Calculations on SnSiO₄ (I4₁md, #109) with DFT (PBEsol) yield a compression modulus of 216 GPa.
Calculations on the (111) surface of Co6BSn2 (Fm-3m) (4.3 Å film) with DFT (PBEsol) yield a DOS within ~0.2 eV of EF of 1.537 states/eV per atom and a highest spin magnetic moment among all atomic sites of 1.015 μ_B.
With r2SCAN meta-GGA, we obtain for Ta2W5 (R-3m) an average volume per atom of 16.4 Å³/atom.
With HSE06 hybrid DFT, we obtain for a bismuth atom occupying a silicon lattice site in Sc₅Si₃ (P6₃/mcm, #193) (substituted fraction x = 1/12) a DOS within ~0.4 eV of EF of 0.454 states/eV per atom.
Calculations on a neutral rhodium vacancy in LaRhAsO (P4/nmm, #129) (pure-element reservoirs, 32-atom supercell) with optB88-vdW (remark: doubtful: it includes the strain energy of another functional's geometry) yield a defect formation enthalpy ΔHf of 0.96 eV.
With vdW-DF3-opt2, we obtain for TaVP₂O₁₀ (P4mm, #99) a hole effective mass (harmonic mean over directions) of 1.767 m0.
With r2SCAN meta-GGA, we obtain for the LaAuSi (112̄0) surface (P6̄m2, #187) (8.6 Å thick film) a workfunction of 3.52 eV.
With HSE06 hybrid DFT, we obtain for silver hexafluorotitanate (P3̄1m, #162) a computed largest energy gap near the Fermi level of 4.412 eV and a computed ε(lowest unoccupied) − ε(highest occupied) of 4.412 eV.
Calculations on Cu substituting for Hg in Hg2ZnS3 (C2) (1 in 8) with DD-RSH-CAM yield a computed ε(lowest unoccupied) − ε(highest occupied) of 2.676 eV, a M_tot per cell of 1 μ_B and a highest spin magnetic moment among all atomic sites of 0.793 μ_B.
With r2SCAN meta-GGA, we obtain for the (110) surface of Hf2ZrIrN (Cmcm) (9.3 Å film) a mean nearest-neighbour distance of 2.287 angstrom, a geometric slab thickness excluding atomic radii of 8.281 angstrom and a shortest interatomic distance d_min of 2.074 angstrom.
Calculations on a neutral Sn-on-Ag antisite (next to 4 Ag, 4 Au and 4 Sn) in Au3Ag4Sn2 (C2/m) (36-atom cell) with r2SCAN meta-GGA yield a DOS within ~0.4 eV of EF of 0.296 states/eV per atom.
Calculations on the Sc₂Pt₄AlGe (010) surface (Amm2, #38) (7.0 Å thick film) with HSE06 hybrid DFT yield a DOS within ~0.2 eV of EF of 0.318 states/eV per atom.
With SG4, we obtain for a neutral tantalum vacancy (site 3 of 4) in Ta₁₅Ru (Pm3̄m, #221) (supercell of 32 atoms) a DOS within ~0.4 eV of EF of 1.133 states/eV per atom.
With HISS, we obtain for a sheet of CrPS3Te a conduction band minimum below the vacuum level of 4.61 eV.
With rMS-RPBEl, we obtain for a chlorine atom occupying a carbon lattice site in TaMo₃CN₃ (P3m1, #156) (substituted fraction x = 1/4) (remark: doubtful: the average over energy may be far from the value at the Fermi level itself, and can even change the other way) a DOS within ~0.4 eV of EF of 0.362 states/eV per atom.
With WC, we obtain for Sc₃CoIn₂ (P4/mmm, #123) (remark: doubtful: a missing or small moment may come from starting with too little spin, or none) a spin polarisation in the vicinity of the Fermi level of -0.87 %.
With HSE06 hybrid DFT, we obtain for a nitrogen atom occupying an oxygen lattice site in CsZn₂BO₃Cl₂ (R32, #155) (substituted fraction x = 1/12) a substitution energy E_sub of 4.72 eV.
With HSEsol, we obtain for the VGeSb (100) surface (P4/nmm, #129) (5.4 Å thick film) a DOS within ~0.2 eV of EF of 0.371 states/eV per atom, a spin polarisation in the vicinity of the Fermi level of -52.53 % and a highest spin magnetic moment among all atomic sites of 2.122 μ_B.
Calculations on CrSb₃S₈ (R3̄m, #166) with r²SCAN+rVV10 yield an average volume per atom of 22.2 Å³/atom.
Calculations on Ge substituting for Cu in CuBS2 (I-42d) (1 in 8) with PET-OMat-S (machine-learned potential) yield a substitution energy E_sub of 3.02 eV.
Calculations on a thin (001)-oriented layer of WNiSi (approximately 10 Å thick, indexed in the ordered unit cell, with Mo on the outermost W sites) with r2SCAN meta-GGA yield a DOS within ~0.2 eV of EF of 0.583 states/eV per atom.
Calculations on the (100) surface of HgS (Pmn21) (9.6 Å film) with DFT (PBEsol) yield an absorptance of the freestanding film at 589 nm of 5.476 % and an absorptance of the freestanding film at 193 nm of 16.59 %.
With r2SCAN meta-GGA, we obtain for the Zr₃In (0001) surface (P6₃/mmc, #194) (10.3 Å thick film) a workfunction of 4.04 eV.
With rev-vdW-DF2, we obtain for a sheet of 12H-CdI2 (P-3m1) (2 layers) a conduction band minimum below the vacuum level of 4.23 eV.